Calculated properties

At the MACE-MPA-0 (machine-learned potential) level, La4Cu2AuGe [Pmm2] shows a formation energy from the elements of -0.5 eV/atom.
At the revTPSS level, Pt5In [P-62m] shows a volume per atom of 16 A^3/atom.
At the SCAN level, CsRb2Au3Sb2 [R-3m] shows a theoretical bandgap of 1.3 eV.
At the DFT-PBEsol level, GeHf2C3 [P3m1] shows a hole conductivity effective mass (directional harmonic mean) of 1.423 m_0, a Voigt–Reuss–Hill shear modulus of 50.70 GPa, a Hill Young's modulus EH of 137.4 GPa, a single-crystal elastic constant C11 of 246.4 GPa and a single-crystal elastic constant C12 of 107.5 GPa.
At the SCAN+rVV10 level, MnPt5 [Cmmm] (biaxially strained by -2% in the (010) plane) shows an electronic DOS in a window of about ±0.2 eV centered on the Fermi energy of 0.738 states/eV per atom, a spin polarization ratio near the Fermi energy of 20.11 % and a largest atomic spin magnetic moment of 4.083 μB.
At the DFT-HSE06 level, Cd5Cu [P-3m1] (at the lattice parameters of Ag5Cu) shows an electronic DOS in a window of about ±0.2 eV centered on the Fermi energy of 0.240 states/eV per atom.
According to HSEsol, Na2PtI6 [R-3] (-1.5% uniaxial strain along [11-20]) has a theoretical minimum direct band gap of 2.016 eV.
According to PET-OMAD-S+D3(BJ) (machine-learned potential), Cd4Zn2SeS3Te2 [C2] has a Voigt–Reuss–Hill shear modulus of 7.02 GPa, a Hill Young's modulus EH of 20.27 GPa, a maximum phonon frequency at Γ (simulation cell) of 302.5 cm^-1, an excess enthalpy over a mechanical mixture of I-4m2 Cd2ZnS2Te and I-4m2 Cd2ZnSe2Te of 1.282 meV atom⁻¹, a νH of 0.444 and a longitudinal wave velocity of the polycrystalline aggregate of 3.544 km s⁻¹.
At the DFT-r2SCAN level, GeSe2O6 [P21/c] (biaxially strained by -1% in the (100) plane) shows a cell length a of 5.070 Å, a lattice parameter b of 6.810 Å, a length of lattice vector c of 8.742 Å, a D_calc of 4.325 g/cm³, an average nearest-neighbor distance of 1.734 Å and a minimum distance from O to its nearest neighbors of 1.709 Å. Experiment gives unstrained GeSe2O6 (α, monoclinic, P21/c) a density of 4.336 g/cm³ (single crystal, X-ray density from lattice parameters).
At the DD-RSH-CAM level, RbK2H2F [I4/mmm] shows a theoretical minimum direct band gap of 7.053 eV.
At the vdW-DF3-opt2 level, ZrTa2Rh9 [P-3m1] (+1% uniaxial strain along [11-20]) shows a theoretical bandgap of 0.0 eV.
According to EAM (force field), Au3AgNi2 [P4/mmm] has a lowest optical phonon frequency at Γ (imaginary shown as negative) of 50.33 cm^-1.